## amorphous InGaZnO4 of low density (5.53 g/cm³), Zn atom (neighbours O at 1.88, 1.88, 1.95 and 2.03 Å; nearest metal In at 2.96 Å; 3.88 Å from the defect) at interstitial H (charge +1; as a hydroxyl; nearest metals Zn at 2.4 Å, In at 2.6 Å, In at 2.7 Å, Ga at 2.9 Å and In at 3.4 Å)
HSE06 ΔSCF on r²SCAN geometries results
remark: not checked against measurements; a learned potential made the glass; includes a lasting rearrangement of the glass; without the cell's charged background, about 0.2 eV higher per unit of positive charge
Zn 2p binding energy relative to the average for zinc in the defect-free film: -0.26 eV